tetragonal AcOBr (100) (No. 129), 10.7 Å slab; HSE12s; ionization potential 6.3 eV
Mo2S3Te, substitutional W on the Mo site (W_Mo) (next to 4 S and 2 Te) in a sheet, on 1 of 12 sublattice sites; HISS (remark: doubtful); ionization potential 6.7 eV